| crystal | theory | remark | segregation energy relative to the same defect in bulk WSi2 (negative = favourable) [eV] |
|---|---|---|---|
| diffusion of the pair of substitutional B and a vacancy on Si sites along the (112)[1-10] symmetric tilt grain boundary in C11b WSi2 | DFT-PBEsol | not checked against measurements | -3.25 |